## monoclinic PtS5Sn3Te3 [Cm], neutral O(i) defect, 24-atom host supercell
N12 results
density of states within about 0.4 eV of the Fermi energy: 0.233 states/eV per atom

## tetragonal Au4Ti3Zr [P4mm], Nb(Zr) defect, on 1 of 4 sublattice sites
HSEsol results
density of states within about 0.4 eV of the Fermi energy: 0.374 states/eV per atom

## In3GaSb4 [C2], Sn substituting for Sb (site 1 of 2), 1 in 12
r2SCAN results
density of states within about 0.4 eV of the Fermi energy: 0.408 states/eV per atom

## tetragonal CuTe4Y5 [I4/m], Ag(Cu) defect, on 1 of 4 sublattice sites
HSE06 results
density of states within about 0.4 eV of the Fermi energy: 0.426 states/eV per atom

## W4MoGe5Si5 [Cm], neutral Si vacancy (site 3 of 5), 30-atom cell
r2SCAN results
density of states within about 0.4 eV of the Fermi energy: 0.324 states/eV per atom

## cubic AlMgNi2 [Fm-3m], neutral Ni(Al) defect, 32-atom host supercell
LDA results
density of states within about 0.4 eV of the Fermi energy: 0.593 states/eV per atom

## tetragonal GeNi2PY [I4mm], neutral Y(Ni) defect, 25-atom host supercell
HSE06 results
density of states within about 0.4 eV of the Fermi energy: 0.271 states/eV per atom

## MgScZn3 [P21/m], neutral Sc interstitial, 40-atom cell
MS-B86bl results
density of states within about 0.4 eV of the Fermi energy: 0.502 states/eV per atom

## cubic MoTa2W [F-43m], neutral V(Mo) defect, 32-atom host supercell
MS1 results
density of states within about 0.4 eV of the Fermi energy: 0.777 states/eV per atom

## NiAs-type NiPo, Au(Ni) defect, on 1 of 16 sublattice sites
PBEsol results
density of states within about 0.4 eV of the Fermi energy: 0.626 states/eV per atom

## δ-Al3Ni2
r2SCAN results
density of states within about 0.4 eV of the Fermi energy: 0.267 states/eV per atom

## tetragonal Ge2HfTa2 [P4/mbm]
mBEEF results
density of states within about 0.4 eV of the Fermi energy: 0.332 states/eV per atom